Simulation summary

When the reaction H2(g) + Cl* → H* + HCl(g) (exchange with a surface group; the molecule's H atom bonds to the surface group's Cl atom, and the rest of the molecule stays on the surface) at a surface Al atom on otherwise adsorbate-free AlSb(110) surface (with an H-terminated Sb neighbour, 1.61 nm² supercell) is calculated with r2SCAN+rVV10, the Bader charge of the reacting Al atom at the transition state is 1.97 e and the Bader charge of the reacting Cl atom at the transition state is -0.62 e.

When the reaction Ga(C2H5)2* → GaC2H5* + H* + C2H4(g) (β-hydride elimination; the group's β H atom goes to a surface Al atom that is three or more bonds from its site) at two bonded surface atoms (Al-H and As-Ga(C2H5)2) on otherwise adsorbate-free AlAs(110) surface (cell cross-section 1.36 nm² parallel to the surface) is calculated with r2SCAN+rVV10, the Bader charge of the reacting Al atom at the transition state is 2.03 e, the Bader charge of the reacting Ga atom at the transition state is 1.09 e and the Bader charge of the reacting H atom at the transition state is -0.48 e.

We ran r2SCAN+rVV10 on the reaction N-AlMe(OiPr)* + NH2 → N-Al(NH2)(OiPr)* + Me (ligand's substitution by a radical; following N-H* + AlMe2(OiPr) → N-AlMe(OiPr)* + CH4; the grafted Al is bonded to one N and one NH2 of the surface) on AlN(10$\bar{1}$0) fully covered by NH$_{2}$ on the top Al sites and H on the top N sites, one per site (cell cross-section 0.93 nm² parallel to the surface) and found that its Bader charge of the reacting Al atom at the transition state is 2.51 e, its Bader charge of the reacting C atom at the transition state is -0.22 e and its Bader charge of the reacting N atom at the transition state is -1.32 e.